Calculated properties

crystal; theory; d(C_ads–Mo_surf), shortest [Å]; d(H_ads–Mo_surf), shortest [Å]; length of the longest C-C bond within the adsorbed species [Å]; adsorbate C–H bond length [Å]
cyclo[CH2CH2CH2CH2CH] adsorbed on Mo(321); rev-vdW-DF2; 2.26; 1.96; 1.55; 1.19